Simulation summary

* an N vacancy near the interface of Si3N4 on the polar faces of Al0.25Ga0.75N, 3.9 Å into the Al0.25Ga0.75N from interface 1, the metal face, (0001), of Al0.25Ga0.75N against Si3N4: TASK (remark: one site in one model; a metastable level in HSE06; the same calculation in HSE06 missed its lab check) thermodynamic charge transition level ε(+3/+2) referenced to the Al0.25Ga0.75N valence band maximum 0.19 eV, thermodynamic charge transition level ε(+2/+1) referenced to the Al0.25Ga0.75N valence band maximum 0.02 eV